When intermetallic Ti₄VRu₅ [#123] is calculated with r2SCAN meta-GGA (remark: metallic, and in good metals electrons carry most of the heat), the K/μ is 2.02, the P-wave velocity VP is 6.65 km/s, the transverse sound velocity is 3.63 km/s, the mean sound velocity vm is 4.05 km/s, the Debye temperature is 498 K and the amorphous limit of the lattice thermal conductivity is 1.3 W/mK. We ran r2SCAN meta-GGA on TiFe6Ge [P4/mmm] (remark: metallic, and in good metals electrons carry most of the heat) and found that its K/μ is 2.58, its P-wave velocity VP is 5.40 km/s, its transverse sound velocity is 2.73 km/s, its mean sound velocity vm is 3.06 km/s, its Debye temperature is 394 K and its amorphous limit of the lattice thermal conductivity is 1.1 W/mK. When Sc2Ni2Al [C2/c] is calculated with r2SCAN meta-GGA (remark: metallic, and in good metals electrons carry most of the heat), the K/μ is 2.65, the P-wave velocity VP is 5.95 km/s, the transverse sound velocity is 2.98 km/s, the mean sound velocity vm is 3.34 km/s, the Debye temperature is 395 K and the amorphous limit of the lattice thermal conductivity is 1.0 W/mK. When intermetallic Ba₇Ca₅ [#65] is calculated with r2SCAN meta-GGA (remark: metallic, and in good metals electrons carry most of the heat), the K/μ is 2.23, the P-wave velocity VP is 2.41 km/s, the transverse sound velocity is 1.28 km/s, the mean sound velocity vm is 1.43 km/s, the Debye temperature is 111 K and the amorphous limit of the lattice thermal conductivity is 0.19 W/mK. When intermetallic DyRu₂Zn₂₀ [#227] is calculated with r2SCAN meta-GGA (remark: metallic, and in good metals electrons carry most of the heat), the K/μ is 1.74, the P-wave velocity VP is 4.85 km/s, the transverse sound velocity is 2.77 km/s, the mean sound velocity vm is 3.08 km/s, the Debye temperature is 371 K and the amorphous limit of the lattice thermal conductivity is 0.95 W/mK. When Cs2GaSb2 [Pnma] is calculated with r²SCAN+rVV10, the K/μ is 1.76, the P-wave velocity VP is 2.52 km/s, the transverse sound velocity is 1.43 km/s, the mean sound velocity vm is 1.59 km/s, the Debye temperature is 137 K and the amorphous limit of the lattice thermal conductivity is 0.25 W/mK. When Sr10Fe5WMo4O30 [P-1] is calculated with r²SCAN+U, the K/μ is 2.57, the P-wave velocity VP is 6.42 km/s, the transverse sound velocity is 3.25 km/s, the mean sound velocity vm is 3.65 km/s, the Debye temperature is 469 K and the amorphous limit of the lattice thermal conductivity is 1.3 W/mK. When ordered Hf₀.₂Zr₀.₆Ti₀.₂ [#63] is calculated with r2SCAN meta-GGA (remark: metallic, and in good metals electrons carry most of the heat), the K/μ is 2.32, the P-wave velocity VP is 4.58 km/s, the transverse sound velocity is 2.39 km/s, the mean sound velocity vm is 2.68 km/s, the Debye temperature is 285 K and the amorphous limit of the lattice thermal conductivity is 0.67 W/mK. We ran r²SCAN+U on NiV₉O₁₅ (nickel vanadium oxide) [#2] and found that its K/μ is 2.53, its P-wave velocity VP is 8.29 km/s, its transverse sound velocity is 4.22 km/s, its mean sound velocity vm is 4.73 km/s, its Debye temperature is 652 K and its amorphous limit of the lattice thermal conductivity is 2.0 W/mK. We ran r2SCAN meta-GGA on intermetallic PtZn₂ [#63] (remark: metallic, and in good metals electrons carry most of the heat) and found that its K/μ is 2.71, its P-wave velocity VP is 4.27 km/s, its transverse sound velocity is 2.12 km/s, its mean sound velocity vm is 2.38 km/s, its Debye temperature is 294 K and its amorphous limit of the lattice thermal conductivity is 0.81 W/mK. We ran r2SCAN meta-GGA on CoNi₂InN (cobalt nickel indium nitride) [#123] (remark: metallic, and in good metals electrons carry most of the heat) and found that its K/μ is 2.87, its P-wave velocity VP is 5.69 km/s, its transverse sound velocity is 2.78 km/s, its mean sound velocity vm is 3.12 km/s, its Debye temperature is 414 K and its amorphous limit of the lattice thermal conductivity is 1.2 W/mK. When VMnRh6 [P4/mmm] is calculated with r2SCAN meta-GGA (remark: metallic, and in good metals electrons carry most of the heat), the K/μ is 1.76, the P-wave velocity VP is 6.24 km/s, the transverse sound velocity is 3.55 km/s, the mean sound velocity vm is 3.95 km/s, the Debye temperature is 492 K and the amorphous limit of the lattice thermal conductivity is 1.3 W/mK. When C17H19ClN2O3 [C2] is calculated with r²SCAN+rVV10, the K/μ is 2.88, the P-wave velocity VP is 4.12 km/s, the transverse sound velocity is 2.01 km/s, the mean sound velocity vm is 2.26 km/s, the Debye temperature is 325 K and the amorphous limit of the lattice thermal conductivity is 1.1 W/mK. When pyrite-type SiAs₂ [#205] is calculated with r2SCAN meta-GGA (remark: metallic, and in good metals electrons carry most of the heat), the K/μ is 1.60, the P-wave velocity VP is 5.56 km/s, the transverse sound velocity is 3.25 km/s, the mean sound velocity vm is 3.60 km/s, the Debye temperature is 406 K and the amorphous limit of the lattice thermal conductivity is 0.96 W/mK. We ran r2SCAN meta-GGA on Ca₂RhIrO₆ (calcium rhodium iridium oxide) [#12] (remark: metallic, and in good metals electrons carry most of the heat) and found that its K/μ is 2.05, its P-wave velocity VP is 6.44 km/s, its transverse sound velocity is 3.50 km/s, its mean sound velocity vm is 3.90 km/s, its Debye temperature is 519 K and its amorphous limit of the lattice thermal conductivity is 1.5 W/mK. When BaNi₃(P₂O₇)₂ [#14] is calculated with r²SCAN+U, the K/μ is 1.79, the P-wave velocity VP is 6.35 km/s, the transverse sound velocity is 3.60 km/s, the mean sound velocity vm is 4.00 km/s, the Debye temperature is 523 K and the amorphous limit of the lattice thermal conductivity is 1.5 W/mK.